Calculated properties

r²SCAN predicts that Ba5Al5Sb (space group P-6m2) has an average partial charge on barium by Bader partitioning of 1.08 e, an average partial charge on aluminum by Bader partitioning of -0.69 e and an average partial charge on antimony by Bader partitioning of -1.93 e.